Sc3CoSi3 [C2/m] by r2SCAN => K0 117 GPa
Fe3Zn [Cmmm] by r2SCAN => K0 154 GPa
hafnium zirconium oxide HfZr4O [C2/c, No. 15] by r2SCAN => K0 124 GPa
Sr4Zn intermetallic [I4/mmm, No. 139] by r2SCAN => K0 16 GPa
Li7W5O16 [Cm] by r2SCAN => K0 118 GPa
SrMg2Ag4 intermetallic [I4/mmm, No. 139] by r2SCAN => K0 57 GPa
Na2Co12Si7 [P-6] by r2SCAN => K0 154 GPa
scandium zirconium nitride Sc3ZrN3 [C2/m, No. 12] by r2SCAN => K0 165 GPa
silver scandium oxide AgScO2 [P6_3/mmc, No. 194] by r2SCAN => K0 137 GPa
BiSc3Te2 [R-3m] by r2SCAN+D4 => K0 67 GPa
Ca2Ag5 [Ibam] by r2SCAN => K0 57 GPa
CN4Sr4 [Pnma, No. 62] by r2SCAN => K0 51 GPa
Cl2ITi [P-1, No. 2] by r2SCAN+U+rVV10 => K0 16 GPa
PbFCl-type FLaSe [P4/nmm, No. 129] by r2SCAN => K0 88 GPa
La2Pt4Ga3 intermetallic [Cmce, No. 64] by r2SCAN => K0 123 GPa
yttrium scandium sulfide YSc2S4 [Cmcm, No. 63] by r2SCAN => K0 89 GPa